Calculated properties

CH2CHCCH/C54-TiSi2(131) (Si/Ti-terminated, axis convention a < b < c) / optB88-vdW//rev-vdW-DF2 (remark: the same calculation in rev-vdW-DF2 missed its lab check on binding energies) / harmonic free energy of adsorption at 10 Pa (200 °C) -1.99 eV / harmonic free energy of adsorption at 10 Pa (300 °C) -1.68 eV / harmonic free energy of adsorption at 10 Pa (400 °C) -1.39 eV
encounter complex in the gas-phase protolytic reaction of W(CH3O)Cl4 with CH3OH yielding W(CH3O)2Cl3 and HCl, S = 1/2 / ωB97X-D3(BJ) / W-Cl distance (bond that the reaction breaks) 2.35 Å / W-Cl Mayer bond order (bond that the reaction breaks) 0.93 / H-O distance (bond that the reaction breaks) 0.97 Å / H-O Mayer bond order (bond that the reaction breaks) 0.91 / W-O distance (bond that the reaction forms) 2.20 Å / W-O Mayer bond order (bond that the reaction forms) 0.42
diamond cubic Si, Sn–Au defect pair (Sn_Si–Au_Si), charge 0, spin 1/2, about Cs symmetry, nucleus: Si with 4 Si at 2.36 to 2.37 Å, 3.82 Å from the atom with the most spin, mean of 2 alike / r²SCAN on HSE06 geometries / net spin on the atom (in its Voronoi cell) 0.019 electrons
La2Si2O7 glass, reaction La-O + CH3OH → La-OCH3 + H-O of one molecule with one La-O bond, for one 2.74 Å bond chosen as representative, with 7 O around the La under attack and 4 La around the leaving O, at 94°, 105° and 133° to the bond / rev-vdW-DF2 on r²SCAN+rVV10 geometries (remark: barely checked against measurements; a learned potential made the glass; other bonds change too; probably about 0.2 eV too low, to judge by coupled cluster on molecules; the search is unsure in glasses with a metal) / transition-state energy (relative to the free gas and the empty glass) 1.83 eV / activation barrier (from the molecule's lowest state beside the bond) 0.22 eV
adsorbed magnesium cluster of 5 atoms on single-layer MoSe2, most stable horizontal arrangement / r²SCAN+rVV10 / shortest Mg-Mg distance within the cluster 3.05 Å / shortest distance to a surface Se atom 2.82 Å / net Bader charge on the cluster 3.05 e / net Hirshfeld spin moment on the cluster 0.0 μB / adhesion energy against the free cluster frozen in this shape (positive if bound) 3.02 eV
cubic (zinc blende) Al0.75Sc0.25N with 8.33% cation substitution by Be and 8.33% anion substitution by O, fully relaxed, single Al32Sc12Be4N44O4 SQS / HSE06 on r²SCAN+rVV10 geometries (remark: this method missed its lab check) / calculated band gap (counting any defect levels) 4.05 eV
alpha-Al2O3 (space group R-3c), Rh on Al's site, charge -2, spin 1, about C3 symmetry, nucleus: O with 3 Al at 1.78 to 1.91 Å and 1 Rh at 2.27 Å, 2.27 Å from the atom with the most spin, mean of 3 alike / r²SCAN on HSE06 geometries / quadrupole coupling eQVzz/h of ¹⁷O 2.31 MHz / net spin on the atom (in its Voronoi cell) 0.067 electrons
zinc-blende GaSb, H–Si defect pair (H_i–Si_Sb), charge 0, C3v symmetry, local vibrational mode: the highest of 4, mainly a stretch of Si-H / HSE06 at r²SCAN's lattice (remark: rough, as the stretch pulls hard on its neighbours) / harmonic wavenumber (64-site cell, one k-point) 1903 cm-1